Calculated properties

Q: What does PBEsol+D3 give for the (100) surface of Cd2HgS3 (Cmc21) (18.6 Å film)?
A: The electron affinity is 4.7 eV.

Q: What does DFT-PBEsol give for the (100) surface of LuAgTe2 (P-421m) (13.7 Å film)?
A: The electron affinity is 4.6 eV.

Task: estimate the DFT-PBEsol result for the monoclinic CuIrS2 (100) surface (P2_1/m, No. 11) (11.8 Å thick film).
Answer: electron affinity 4.6 eV

Q: What does DFT-PBEsol give for the trigonal Li2CeN2 (10-11) surface (P-3m1, No. 164) (8.0 Å thick film)?
A: The electron affinity is 1.9 eV.

Q: What does DFT-HSE06 give for the (001) surface of IrIn2O6 (P42/mnm) (19.7 Å film) (remark: doubtful)?
A: The electron affinity is 4.8 eV.

Q: What does TM give for the rhombohedral ordered GeHf0.5Ti0.5O3 (11-20) surface (R3m, No. 160) (11.2 Å thick film)?
A: The electron affinity is 2.7 eV.

Task: estimate the DFT-HSE06 result for the monoclinic Ba2SrIn2As4 (010) surface (C2/m, No. 12) (6.5 Å thick film).
Answer: electron affinity 3.0 eV

Task: estimate the AM05 result for the (11-20) surface of Cd3Hg2Se5 (R3m) (4.3 Å film).
Answer: electron affinity 3.6 eV

Q: What does DFT (LDA) give for the tetragonal Cs2Rb2OAt2 (100) surface (I4/mmm, No. 139) (14.2 Å thick film)?
A: The electron affinity is 2.4 eV.

Task: estimate the HISS+SOC result for the rhombohedral MgPb4S2Se3 (11-20) surface (R3m, No. 160) (6.2 Å thick film) (remark: doubtful: the cells may differ in a second way, such as a distortion that only some of them made, so their differences needn't come from the stated change).
Answer: electron affinity 4.2 eV

Task: estimate the DFT-r2SCAN result for a (10-11) thin film of AlP3 (about 10 Å thick, with gallium in place of the outermost aluminum).
Answer: electron affinity 4.5 eV

Task: estimate the DFT-r2SCAN result for the rhombohedral La2CoMnO6 (11-20) surface (8.2 Å thick film).
Answer: electron affinity 4.5 eV

Q: What does HSEsol give for an atomically thin sheet of hexagonal GeI2 (P6_3mc, No. 186) (N = 2 layers)?
A: The electron affinity is 3.6 eV.

Task: estimate the HSE12s+SOC result for the tetragonal ordered GaP0.8Sb0.2 (100) surface (I-4, No. 82) (17.6 Å thick film).
Answer: electron affinity 3.4 eV

Q: What does DFT-HSE06 give for the orthorhombic PbSbO2I (100) surface (Cmcm, No. 63) (11.5 Å thick film)?
A: The electron affinity is 4.3 eV.

Q: What does DFT-r2SCAN give for the (100) surface of Sr5Se4Te (I4/m) (9.9 Å film)?
A: The electron affinity is 2.0 eV.

Q: What does DFT-r2SCAN give for a neutral Se-on-S antisite (site 2 of 5) in a sheet of Hf2TiS5Se (27-atom cell)?
A: The electron affinity is 5.5 eV.

Q: What does DFT-r2SCAN give for the (11-20) surface of YAgOSe (R-3m) (3.9 Å film)?
A: The electron affinity is 3.8 eV.

Q: What does LAK give for the full-Heusler CsK2Sb (110) surface (9.1 Å thick film)?
A: The electron affinity is 2.5 eV.
Experiment gives CsK2Sb (cubic, Fm-3m) an electron affinity of 1.1 eV (p-type photocathode).

Task: estimate the rMS-RPBEl result for the monoclinic AgCdGaTe3 (010) surface (Cm, No. 8) (6.7 Å thick film).
Answer: electron affinity 3.7 eV

Q: What does HSE12 give for the monoclinic Al2S3 (100) surface (C2/m, No. 12) (22.3 Å thick film)?
A: The electron affinity is 4.1 eV.

Q: What does DFT-r2SCAN give for the rhombohedral SrRhF6 (11-20) surface (R-3m, No. 166) (3.6 Å thick film)?
A: The electron affinity is 6.8 eV.

Task: estimate the DFT-PBEsol result for the tetragonal CdZn2STe2 (100) surface (I-4m2, No. 119) (4.2 Å thick film).
Answer: electron affinity 3.5 eV

Task: estimate the DFT (LDA) result for the (110) surface of In2AlP3 (Cmc21) (4.0 Å film).
Answer: electron affinity 3.7 eV